amorphous InGaZnO_x (In/Ga/Zn molar ratio 3/1/1), O atom (bonded to 4 In; 3.61 Å from the defect) at an O vacancy (charge +2; the missing O was bonded to 4 In; nearest metals In at 2.2 Å, In at 2.5 Å, In at 2.6 Å, In at 2.7 Å and In at 3.1 Å) by r²SCAN (remark: not checked against measurements; a learned potential made the glass; without the cell's charged background, about 0.2 eV higher per unit of positive charge; with the core hole its sign may differ) → O 1s BE shift (initial state only) vs. mean O BE of the defect-free film 0.23 eV, ΔE_B(O 1s, initial state) with respect to the same site in the defect-free cell 0.22 eV
heavily Sn-doped InN (P6₃mc) at a doping level of 8.9×10²⁰ cm⁻³ (2.78% of In replaced), periodic dopants in charge state q = 0, undoped lattice parameters from r2SCAN, w/o SOC by HSE06 on r2SCAN geometries (remark: this method missed its lab check) → calculated ΔE_g on doping (host-like band edges) -0.110 eV
one additional He atom incorporated in an amorphous TiN matrix, in one cell, at the most stable site, with nearby atoms N 2.33, N 2.43, Ti 2.43, N 2.47, Ti 2.87, Ti 2.88, Ti 2.89, Ti 3.05 Å away by r²SCAN (remark: a learned potential made the glass) → Bader atomic charge q(He) -0.06 e, He partial volume (approx.) 2.2 Å³, largest shift in a host atom's position (one nitrogen atom) 0.06 Å
Si₂H₆ on the fluorinated (111) surface of bixbyite In₂O₃ carrying 3.4 bridging F atoms per nm², non-dissociative adsorption, θ = 0.56 nm⁻² by r2SCAN+rVV10 (remark: at best metastable, as a reacted form is lower in r2SCAN+rVV10; a bond of the surface opens; some Bader basins are ill defined) → Q_Bader(adsorbate), net 0.27 e
isolated (10-11)-oriented La₂O₃ film with 6 cation layers, taken from the hexagonal P-3m1 structure, indexed with a = 3.9 Å, b = 3.9 Å, c = 6.1 Å, (2×1) slab, each surface with 3 adsorbed H₂O per 55 Å² by one-shot HSE06 on r2SCAN+rVV10 orbitals and geometries (remark: the same calculation in r2SCAN+rVV10 missed its lab check) → surface formation energy (mean of both faces, relative to the crystal and free H2O at 0 K) -0.4 J m⁻², average adsorption energy E_ads per H₂O molecule, referenced to the clean slab (negative if favourable) -1.835 eV
Te-substituted 4H-SiC (P63mc, dopant concentration 7.6×10²⁰ cm⁻³, 1.56% of C positions), periodic dopant array (neutral), hexagonal site, first shell 4 Si, lattice not relaxed for doping (undoped r2SCAN), Cs point group at the site, without SOC by TASK on r2SCAN geometries (remark: not checked against measurements; another form is close in energy, and other methods may prefer it; the valence band edge is ill-defined) → calculated mean position of the second-lowest impurity band in the band gap with respect to the valence band top 2.20 eV, calculated second-lowest gap impurity band minimum relative to the VBM 1.86 eV, calculated top of the second-lowest impurity band in the gap above the valence band edge 2.35 eV, filling of the second-lowest impurity band in the gap 100 %, share on Te of the second-lowest impurity band in the gap 5 %, share of the second-lowest impurity band in the gap residing on Te's neighboring atoms 24 %
amorphous In-Zn oxide (In:Zn = 2:1), O atom (bonded to 3 In; 3.77 Å from the defect) at an O vacancy (charge 0; the missing O was bonded to 3 In and 1 Zn; nearest metals Zn at 1.8 Å, In at 1.8 Å, In at 2.5 Å, In at 2.7 Å and Zn at 3.8 Å) by LAK on r2SCAN geometries (remark: such values missed their lab check; a learned potential made the glass; the sign means little, as η is near 1) → C_Q(¹⁷O) -3.99 MHz
amorphous InGaZnO_x (In/Ga/Zn molar ratio 1/3/6), O atom (bonded to 1 In and 4 Zn at 1.96 to 2.60 Å), pristine structure from quench run 5 by HSE06 on r2SCAN geometries (remark: such values missed their lab check; a learned potential made the glass) → C_Q(¹⁷O) 1.36 MHz